Computed values

We ran r²SCAN on the (1 0 0) surface of tetragonal Ir₈Mo in I4/mmm (film 12.2 angstroms in thickness) and found that its vacuum work function is 4.76 eV. We ran DFT-LDA on a substitutional Ti impurity at the Zr site (8-fold site) in tetragonal Zr₃GeO₈ in I4̄2m (on 1 of 12 sublattice sites) (remark: doubtful: it includes the strain energy of another functional's geometry) and found that its substitution energy is 2.27 eV. When the (11-20) surface of MgAcReO6 in P312 (10.5 Å film) is calculated with HSE, the valence band maximum below the vacuum level is 7.20 eV. We ran SCAN on a neutral Ir vacancy (10-fold site) in hexagonal IrTiGe in P6̄2c (simulation box of 36 atoms) and found that its mean density of states in a window of roughly ±0.4 eV centred on EF is 0.393 states/eV per atom.